DFT results

crystal & case & theory & remark & core-level Ti 2p3/2 binding energy (from the vacuum level of the adsorbate-free surface, calibrated to one measured line) [eV] \\
\hline
bare rutile-phase TiO$_2$ (110) substrate & Ti atom (in Cl3Ti; bonded to 3 Cl, and to 3 O of the surface) of the adsorbed product of the step TiCl4 → TiCl3* + Cl*, coverage 0.87 per nm² & HSE06 ΔSCF on r²SCAN+rVV10 geometries & its lab check passed, but had no case like this; its calibration, in a metal, may not carry over; the product may have lower forms; less sure for a transition metal in a compound & 463.78 \\